Computed values

1. short-circuited Ru(0001)/HfO2(111)/Ru(0001) capacitor with a polar Pca2_1 film, 6 cation planes thick, hcp Ru strained to fit the film, abrupt single-domain model, polarization counted from cubic fluorite, polarized from bottom to top, with one O vacancy just under cation plane 2 from the bottom (by its place in the cubic fluorite), on a site that is threefold in the bulk, one per 45 Å², neutral cell: RPBE on r²SCAN+rVV10 geometries (remark: not checked against measurements; includes a local reversal of the film's polarization; the defect may be spread over several sites; includes a slide or shear of the stack) vacancy formation energy (relative to O2 at 0 K, uncorrected) 4.44 eV